First-principles data

Crystal & Space group & Theory & Formation energy [eV/atom] \\
\hline
PtGeSTe & No. 160 & revTPSS & -0.03 \\